DFT results

* Ag$_{2}$O in No. 67, ε$_{biaxial}$ = +1.6%, strain plane (110): PBEsol length of lattice vector a 6.430 angstrom, unit-cell parameter b 6.758 angstrom, c lattice constant 4.779 angstrom
* NiCuIn in No. 156: PBE length of lattice vector a 4.226 angstrom, c lattice constant 2.868 angstrom, calculated density 8.872 g/cm^3, mean NN distance 2.555 angstrom, min. internuclear distance 2.469 angstrom
* CuAu-type LiBi: PBE length of lattice vector a 3.360 angstrom, c lattice constant 4.264 angstrom, calculated density 7.448 g/cm^3, mean NN distance 3.192 angstrom, average distance between Bi and its 12 nearest neighbours 3.248 angstrom; vs experiment: a = 4.75 Å (L1_0, face-centred tetragonal cell), density 7.43 g/cm³ (tetragonal, X-ray)
* Sr$_{3}$BPO$_{3}$ in No. 194, S replacing P, 12.5% S substitution: r2SCAN length of lattice vector a 5.265 angstrom, c lattice constant 12.73 angstrom, average nearest-neighbor distance at the 8-coordinate dopant site 3.323 angstrom, ΔV/V (per-atom volumes) 0.004 %
* BAlAs$_{2}$ in No. 156, Ge replacing Al, substituted fraction x = 1/9: PBEsol length of lattice vector a 3.655 angstrom, c lattice constant 6.256 angstrom, average nearest-neighbor distance at the 4-coordinate dopant site 2.404 angstrom, ΔV/V (per-atom volumes) -0.089 %
* Mg$_{2}$SnS$_{3}$ in No. 71: r2SCAN length of lattice vector a 3.794 angstrom, unit-cell parameter b 5.535 angstrom, c lattice constant 11.57 angstrom
* GaAl$_{5}$As$_{6}$ in No. 156, Zn replacing Al (site 4 of 5), substituted fraction x = 1/15: PBE length of lattice vector a 4.062 angstrom, c lattice constant 19.84 angstrom, average nearest-neighbor distance at the 4-coordinate dopant site 2.478 angstrom, ΔV/V (per-atom volumes) -0.093 %
* SrPbTi2O6 in Pmm2, N substituting for O (site 2 of 4), 16.7% N: r2SCAN length of lattice vector a 3.780 angstrom, unit-cell parameter b 9.621 angstrom, c lattice constant 3.817 angstrom, average nearest-neighbor distance at the 2-coordinate dopant site 2.062 angstrom, ΔV/V (per-atom volumes) 12.06 %
* ZrSn$_{3}$S$_{8}$ in No. 166: PBE length of lattice vector a 7.454 angstrom, c lattice constant 18.21 angstrom
* ordered Sn$_{0.125}$Si$_{0.875}$ in No. 160, In replacing Sn, substituted fraction x = 1/4: PBE length of lattice vector a 3.950 angstrom, c lattice constant 39.31 angstrom, average nearest-neighbor distance at the 4-coordinate dopant site 2.544 angstrom, ΔV/V (per-atom volumes) -0.313 %
* ordered Sn$_{0.375}$Si$_{0.125}$Ge$_{0.5}$ in No. 215: PBE length of lattice vector a 6.056 angstrom, calculated density 5.044 g/cm^3, mean NN distance 2.555 angstrom, average distance between Ge and its 4 nearest neighbours 2.625 angstrom
* SrCaPCl in No. 123: r2SCAN length of lattice vector a 4.345 angstrom, c lattice constant 5.757 angstrom, calculated density 2.966 g/cm^3, mean NN distance 2.878 angstrom, min. internuclear distance 2.878 angstrom
* α-CsHF$_{2}$: PBEsol length of lattice vector a 6.103 angstrom, c lattice constant 7.692 angstrom; vs experiment: a = 6.14, c = 7.84 Å (α, 313 K)
* fluorite-type SrCl2 in Fm-3m: PBEsol length of lattice vector a 6.902 angstrom, calculated density 3.202 g/cm^3, mean NN distance 2.989 angstrom, min. internuclear distance 2.989 angstrom; vs experiment: a = 6.99 Å (CaF2 type), density 3.05 g/cm³ (288 to 298 K)
* ordered Al$_{0.5}$Ga$_{0.5}$N, free-standing 2D crystal: PBE length of lattice vector a 3.172 angstrom, mean NN distance 1.818 angstrom, thickness between the outermost atoms 0.000 angstrom, average distance between Al and its 3 nearest neighbours 1.808 angstrom, average distance between Ga and its 3 nearest neighbours 1.855 angstrom
* SnO$_{2}$ in No. 87: PBE length of lattice vector a 10.81 angstrom, c lattice constant 3.233 angstrom, calculated density 5.296 g/cm^3, mean NN distance 2.085 angstrom, min. internuclear distance 2.075 angstrom; vs experiment: SnO2 (tetragonal, P42/mnm): density 7 g/cm³
* Ni, thin film exposing the (0001) face, around 8 Å in thickness: LDA length of lattice vector a 2.419 angstrom, mean NN distance 2.408 angstrom, thickness between the outermost atoms 5.909 angstrom
* TiGeSi in No. 43, Zr replacing Ti, 25% Zr substitution: r2SCAN length of lattice vector a 4.985 angstrom, unit-cell parameter b 8.748 angstrom, c lattice constant 8.549 angstrom, average nearest-neighbor distance at the 10-coordinate dopant site 2.810 angstrom, ΔV/V (per-atom volumes) 4.358 %
* ordered In$_{0.25}$Ga$_{0.75}$Se$_{0.75}$S$_{0.25}$ in No. 156: PBE+D3(BJ) length of lattice vector a 3.786 angstrom, c lattice constant 15.97 angstrom
* HgSiCSe in No. 160: PBE+D3(BJ) length of lattice vector a 3.824 angstrom, c lattice constant 18.98 angstrom, calculated density 6.624 g/cm^3, mean NN distance 2.070 angstrom, avg. interlayer spacing 6.328 angstrom
* InAlSb2 in P3m1: r2SCAN length of lattice vector a 4.487 angstrom, c lattice constant 7.401 angstrom
* PtSSe in No. 164: PBE+D3(BJ) length of lattice vector a 3.673 angstrom, c lattice constant 9.506 angstrom
* CuAu-I ordered In$_{0.5}$Ga$_{0.5}$As in No. 115, Ti replacing Ga, substituted fraction x = 1/8: PBEsol length of lattice vector a 4.171 angstrom, c lattice constant 5.878 angstrom, average nearest-neighbor distance at the 4-coordinate dopant site 2.500 angstrom, ΔV/V (per-atom volumes) 0.317 %
* Co$_{3}$Ni$_{2}$Si$_{10}$ in No. 12: PBE length of lattice vector a 12.64 angstrom, unit-cell parameter b 3.808 angstrom, c lattice constant 9.324 angstrom, calculated density 4.887 g/cm^3, mean NN distance 2.317 angstrom, lattice parameter β (conventional cell) 119.5 degrees